{"compound": "a-InGaZnO4 (low density, 5.24 g/cc)", "system": "O atom (bonded to 2 In and 2 Zn at 2.00 to 2.18 Å), pristine, quenched model 8", "method": "HSE06 on r2SCAN geometries", "remark": "such values missed their lab check; a learned potential made the glass", "quadrupole coupling C_Q of ¹⁷O [MHz]": -2.74}